First-principles data

Q: What does DFT-HSE06 give for Ag2ZnMnO4 (space group P2/c)?
A: The HSE06 integrated intensity of the strongest infrared band is 1262 km/mol per formula unit, the volume-normalized sum of all IR mode intensities calculated with HSE06 is 54.84 km/mol per Å³, the HSE06 intensity of the strongest IR band as a share of the total IR intensity is 24 % and the highest Γ-point phonon frequency without LO–TO splitting (HSE06) is 667 cm⁻¹.